DFT results

anti-B-sesquioxide-type Mg₃N₂(100) surface (#12), 15.3 Å film by r2SCAN => average nearest-neighbour interatomic distance 2.076 Å, slab thickness d between the centres of the outermost atoms 13.99 Å, minimum distance between any two atoms 1.989 Å
Hf2NbGa (P4/mmm) by HISS => calculated band gap 0.00 eV
Ni₃AuC (#221), substitutional B on the C site (B_C), 1 in 7 by r2SCAN => density of electronic states g(E) within roughly 0.4 eV on either side of the Fermi level 0.809 states/eV per atom, spin polarisation in the vicinity of the Fermi level -11.39 %, total spin moment m_s of the cell 5.094 Bohr magnetons, maximum local spin moment 0.237 Bohr magnetons
CoPdNi (#12) by HSE06 => net spin moment 1.07 μB per atom
Ag₂GaBO₄(100) surface (#82), 7.3 Å film by HSE06 => electron affinity (EA) 3.71 eV
SrInAlGe₂ (#156) by PET-MAD-S 1.6 (machine-learned potential) (remark: without LO-TO splitting) => highest-frequency Γ mode without LO–TO splitting 265 cm^-1
MnFe₄Ni₅(110) surface (#83), 15.6 Å film by r2SCAN => net spin moment 1.92 μB per atom
MnFe₃(100) surface (#139), 3.4 Å film by PBEsol => net spin moment 2.83 μB per atom